DFT results

VASP (PBEsol) run on WSe2 with 10^20.6 tantalum dopant atoms per cubic centimetre, synthesized at 950 °C with the anion share set to 0.3 (remark: in holes, at the solubility limit) finished: log10 of the doping limit per cm³ = 21.13
r²SCAN+rVV10 run on B2SeS2 (space group #109) finished: net magnetic moment = 0.00 μB/atom
r2SCAN run on (130)-oriented Rh3Te2 surface (space group #63) finished: work function = 4.67 eV
r²SCAN+rVV10 run on Li4Re4O7SeF16 (space group Pma2), no spin finished: formation energy = -2.37 eV/atom
Our DFT code (PBEsol) run on Si: the Si(001) surface with 1 Hf, 1 N and 1 H added, and 1 Si removed, structure 9f955c finished: energy from the start = -0.48 eV
r2SCAN run on (103)-oriented ZrNi2Si2 surface (space group #139) (remark: on (103), nearest to Ni) finished: barrier to splitting adsorbed H2 in r2SCAN = 0.33 eV, transition-state energy for splitting H2 in r2SCAN = -0.10 eV, energy of H2's fragments side by side in r2SCAN = -0.36 eV
r²SCAN+rVV10 run on ThPtGe (space group F-43m) finished: formation energy = -1.05 eV/atom
r²SCAN+rVV10 run on Ag2Cd3Cl8 (space group #166) finished: density = 4.24 g/cm³, cohesive energy = 2.70 eV/atom
r2SCAN run on BaPtTl (space group P4/nmm) finished: volume = 29.1 Å³/atom
G₀W₀@r²SCAN run on rhombohedral Al4C3, start: r²SCAN finished: least direct gap by G0W0 from r2SCAN = 3.11 eV, excess of the least direct gap over the band gap by G0W0 from r2SCAN = 0.71 eV
RPBE run on (103)-oriented HoNi2Si2 surface (space group #139) finished: adsorption energy of C by RPBE = 3.11 eV, adsorption energy of O by RPBE = -1.75 eV, adsorption energy of C less that of O by RPBE = 4.86 eV
r2SCAN run on ZnGaF5 (space group #15) finished: density = 4.59 g/cm³, energy above competing phases = 52 meV/atom, cohesive energy = 3.96 eV/atom